Simulation summary

formula, symmetry, method, C11 [GPa], C12 [GPa], C13 [GPa], C33 [GPa], C44 [GPa], C66 [GPa]
tetragonal Co4 Nb1 Sc3, I4/mmm, r²SCAN, 224, 82.1, 70.3, 229, 70.7, 80.3